LAK on r²SCAN geometries predicts that an In atom (bonded to 5 O; to 6 O without the defect; 2.33 Å from the defect) at an O vacancy holding one H (charge -1; as H on metal; the missing O was bonded to 3 In and 1 Ga; nearest metals Ga at 1.6 Å, In at 1.8 Å, In at 2.3 Å, In at 2.7 Å and In at 3.4 Å) in amorphous 3:1:1 indium-gallium-zinc oxide (remark: such values missed their lab check, which had only other elements; a learned potential made the glass; metals trap two of the electrons, and in HSE06 such forms are almost never as stable as charge +1) has a quadrupole coupling constant C_Q of ¹¹⁵In of -128 MHz.
HSE06-D3(BJ)//r²SCAN+rVV10 predicts that the etch step (*N)SiF3 + FNO(g) → *N(NO) + SiF4(g) (FNO breaking the last Si-N back bond; once the site has reacted with 2 HF) on β-Si3N4(0001) with NH2 and NH coverages of 6.0 and 6.0 nm⁻² (1.50 nm² supercell) (remark: not checked against measurements) has an E_ads of the reactant (negative if bound) of -0.39 eV, a ΔE_rxn with reactants and products at infinite separation of -1.26 eV, an E(separated products) − E(separated reactants) at the best site found of -1.39 eV, a relative energy of the adsorbed product state (separated reactants = 0) of -1.50 eV and a desorption energy E_des of the volatile product of 0.24 eV.
G0W0 from r²SCAN + r²SCAN relaxation energies predicts that Se on O's site in alpha-quartz GeO2 in P3121 (remark: an unsure finite-size correction; a charge may not be stable; the host's gap may be too narrow; not converged with the cell's size; not checked against measurements) has a transition level ε(2+/3+) measured from the VBM of 1.83 eV.
optB88-vdW//rev-vdW-DF2 predicts that the reaction of adsorbed (CH3)2NNH2 with adsorbed O to give adsorbed CH3N(CH2)NH2 and adsorbed OH on Mo(110) pre-covered with 10.7 O atoms per nm² (1.12 nm² surface supercell) (remark: the same calculation in rev-vdW-DF2 missed its lab check on clean surfaces' barriers; the layer rearranges into a higher form than its reference, and a lower one may exist; the layer has a lower arrangement that the search missed) has an activation barrier with respect to the separately adsorbed reactants of 2.09 eV.